Computed values

Sr2ZnSbP (space group Cmc21) was studied in r²SCAN+rVV10, where its E_f equals -1.07 eV/atom.
Within r²SCAN+U, BiCo2BP2O10 (space group P2_1/m, #11) is found to have an E_f of -2.16 eV/atom.
Within r²SCAN+U, cubic LaTiO3 is found to have an E_f of -3.47 eV/atom.
Within r²SCAN+rVV10, YPSe3S (space group P-1, #2) is found to have an E_f of -1.05 eV/atom.